Computed values

- HfNi$_3$Al$_2$ (P$\bar{3}$m1): r2SCAN energy of formation -0.61 eV per atom
- Li$_4$TeO$_4$ (Cm): r2SCAN energy of formation -1.67 eV per atom
- CsBiHf2O6 (Pmn21): r2SCAN energy of formation -2.78 eV per atom
- LuZr2B2 (P63/mmc): r2SCAN energy of formation -0.57 eV per atom
- BaZnGe$_2$S$_6$ (P1): r2SCANh energy of formation -1.01 eV per atom
- La$_4$Sn$_2$BrCl$_3$ (P$\bar{3}$m1): r2SCAN+rVV10 energy of formation -1.88 eV per atom
- sodium metavanadate (NaVO$_3$) (Cmcm): r2SCAN energy of formation -2.49 eV per atom [experiment: NaVO3 (monoclinic, C2/c): formation enthalpy = -1145 kJ/mol (298 K)]
- BaPd2SnAs (I4/mmm): r2SCAN energy of formation -0.82 eV per atom
- TlBiInF$_7$ (Cm): r2SCAN+rVV10 energy of formation -2.56 eV per atom
- LiGaO2 (P41212): PBEsol energy of formation -2.05 eV per atom
- Mn$_2$VGa (Fm$\bar{3}$m): r2SCAN energy of formation -0.31 eV per atom
- La2TcO4 (I4/mmm): r2SCAN+rVV10 energy of formation -2.98 eV per atom
- Ag$_2$BaS$_2$ (P$\bar{3}$m1): r2SCAN+rVV10 energy of formation -1.05 eV per atom
- KUO$_3$ (Pm$\bar{3}$m): r2SCAN+U energy of formation -3.18 eV per atom [experiment: formation enthalpy = -1522.9 kJ/mol, or -3.1568 eV/atom (powder, 298.15 K, solution calorimetry)]
- silver trifluoromethanesulfonate (AgCSO$_3$F$_3$) (R$\bar{3}$): r2SCAN+D4 energy of formation -1.34 eV per atom
- GdAu$_2$ (Fddd): r2SCAN energy of formation -0.74 eV per atom
- BiHgS$_2$Cl (Pnma): r2SCAN+rVV10 energy of formation -0.57 eV per atom
- Ba$_4$Ta$_2$O$_9$ (P$\bar{3}$m1): HSE06 energy of formation -3.02 eV per atom
- calcium monophosphide (CaP) (P$\bar{6}$2m): r2SCAN+rVV10 energy of formation -1.29 eV per atom
- Ce$_2$LuIr$_3$Sb$_3$ (I$\bar{4}$m2): PBE energy of formation -0.80 eV per atom
- scheelite-type yttrium chromate(V): PBE+U energy of formation -2.75 eV per atom
- NbWO$_4$ (P2$_1$): r2SCAN energy of formation -2.42 eV per atom
- ScNbI7 (C2/m): r2SCAN+rVV10 energy of formation -0.93 eV per atom
- Sillén X1 phase BaBiO$_2$Br: r2SCAN energy of formation -2.15 eV per atom
- Ba$_2$Hg (I4/mmm): r2SCAN energy of formation -0.43 eV per atom
- HfOClF (P4$_2$/mmc): r2SCAN energy of formation -3.14 eV per atom
- GaI$_2$Br (C2/m): optB86b-vdW energy of formation -0.54 eV per atom
- Pd$_5$Ga$_3$ (Pbam): PBE energy of formation -0.62 eV per atom
- Ca$_2$HfMoO$_6$ (P2$_1$/c): r2SCAN+U energy of formation -3.19 eV per atom
- UPdGa$_5$ (P4/mmm): r2SCAN energy of formation -0.46 eV per atom
- lithium metal (Li) (P6$_3$/mmc): r2SCAN energy of formation 0.09 eV per atom
- BaSiH$_2$ (Pnma): PBEsol energy of formation -0.38 eV per atom